| Crystal | Case | Method | Remark | Result |
|---|---|---|---|---|
| one extra H2O molecule (intact or dissociated into two OH groups) in amorphous In-Ga-Zn-O (In:Ga:Zn = 5:1:6) | at a site beside a void where it rests at charge 0 as two hydroxyls, with O bonded to In at 2.18 Å, In at 2.29 Å, In at 2.34 Å, and O bonded to Zn at 1.98 Å, In at 2.18 Å, Fermi level at the conduction band minimum, against water vapour | r2SCAN | a learned potential made the glass; not checked against measurements, and a related check on crystals missed; without dispersion; one site in one model; includes a lasting rearrangement of the glass | energy required to form the defect in charge state 0 -0.91 eV |
| hafnon (hafnium silicate) | Mg replacing Hf (Mg_Hf) | r2SCAN | this charge state isn't settled | Q_Bader(Mg), q = +1 1.78 e |